DFT results

Task: estimate the PBEsol on HSE06 geometries result for a Sn substitutional complexed with a S substitutional (Sn_Si–S_Si) in diamond cubic Si (charge +1, spin 1/2, about C3v symmetry, nucleus: Si with 4 Si at 2.35 to 2.36 Å, 3.86 Å from the atom with the most spin, mean of 3 alike) (remark: probably depends on the cell's size).
Answer: net spin on the atom (in its Voronoi cell) 0.007 electrons

Task: estimate the PBEsol ΔSCF on r2SCAN+rVV10 geometries result for a C atom (in C2H5; bonded to 2 H and C, and to Si of the surface) of reacted ZnEt2 (split into C2H5Zn (on Ge) and C2H5 (on Si)) on uncovered (100) face of Si0.5Ge0.5, reconstructed into asymmetric dimers with primitive (2×2) periodicity (coverage 0.82 × 10¹⁴ cm⁻²) (remark: not checked against measurements; one random arrangement of the alloy; other products may be lower).
Answer: core-level C 1s binding-energy shift (relative to C bonded to 2 H, C and Zn in gaseous ZnEt2) -0.72 eV